Computed values

Compound; Symmetry; System; Theory; Remark; Result
SrNb2O6 (strontium metaniobate); P-31m, #162; -; DFT-PBEsol; doubtful; reciprocal of the direction-averaged inverse hole effective mass 3.454 m0
chalcopyrite cadmium silicon arsenide; -; biaxially strained by -2.25% in the (100) plane; DFT-r2SCAN; -; "reciprocal of the direction-averaged inverse hole effective mass 0.170 m0; energy relative to the unstrained structure 8.202 meV atom⁻¹; avg. in-plane stress (+ = tension) -2.401 GPa"
NaAgS; Cmme, #67; -; DFT-r2SCAN; -; reciprocal of the direction-averaged inverse hole effective mass 0.812 m0
SrCdTi2N4; P4mm; -; DFT-PBEsol; doubtful: the gap is so narrow that the bands may be inverted; reciprocal of the direction-averaged inverse hole effective mass 0.400 m0
B6NP5; Pmm2, #25; (001) plane strained biaxially by +3%, remaining dimensions unchanged; DFT-r2SCAN; -; "reciprocal of the direction-averaged inverse hole effective mass 0.285 m0; median optical transition energy 6.435 eV; energy relative to the unstrained structure 25.74 meV atom⁻¹; avg. in-plane stress (+ = tension) 12.37 GPa"
orthorhombic-I zirconium dioxide; Pbca, #61; biaxially strained by +1.6% in the (001) plane; TASK; -; reciprocal of the direction-averaged inverse hole effective mass 1.951 m0
InS (indium monosulfide); P63/mmc, #194; -; r2SCAN+D3(BJ); -; reciprocal of the direction-averaged inverse hole effective mass 0.352 m0
C8H12S4; P-1; -; rVV10; doubtful; reciprocal of the direction-averaged inverse hole effective mass 2.030 m0
Cs3NbO4; Imm2, #44; -; DFT-r2SCAN; doubtful; reciprocal of the direction-averaged inverse hole effective mass 5.057 m0
Mg2V2O7; C2/m; -; DFT-PBEsol; -; "reciprocal of the direction-averaged inverse hole effective mass 1.972 m0; Voigt–Reuss–Hill shear modulus 44.29 GPa; Young's modulus (Voigt–Reuss–Hill average) 117.6 GPa; Voigt-Reuss-Hill Poisson ratio ν_VRH 0.327; v_L (polycrystal) 7.238 km/s"
CsRbSnF6; P312; -; TASK; doubtful; reciprocal of the direction-averaged inverse hole effective mass 5.467 m0
Cd5Zn3Se6Te2; R3m, #160; -; r2SCAN+D3(BJ); doubtful: the gap is so narrow that the bands may be inverted; reciprocal of the direction-averaged inverse hole effective mass 0.253 m0
CuPS3; P42/mnm; -; PBEsol+D3; -; reciprocal of the direction-averaged inverse hole effective mass 1.213 m0
InAlO3; R3c, #161; -; SCAN+rVV10; -; reciprocal of the direction-averaged inverse hole effective mass 2.654 m0
Ba3MgTa2S9; P-3m1, #164; -; TASK; -; reciprocal of the direction-averaged inverse hole effective mass 0.615 m0
LaYScAlO6; R3, #146; [11-20] axis strained uniaxially by -1%; DFT-PBEsol; doubtful; reciprocal of the direction-averaged inverse hole effective mass 1.797 m0